ScHf$_{2}$TaO$_{8}$ (space group I$\bar{4}$), +1% isotropic strain within the (001) plane | GGA-PBEsol | static dielectric constant κ: 75.5
Cs$_{2}$SiF$_{6}$ (space group Fm$\bar{3}$m), +2% strain along [111], no Poisson relaxation | GGA-PBEsol | static dielectric constant κ: 6.0
BeZnSe$_{2}$ (space group P3m1) | GGA-PBE | static dielectric constant κ: 9.1
W2S3Te (space group Pmc21), -3.6% uniaxial strain along [100] | PBE+D3(BJ) | static dielectric constant κ: 13.6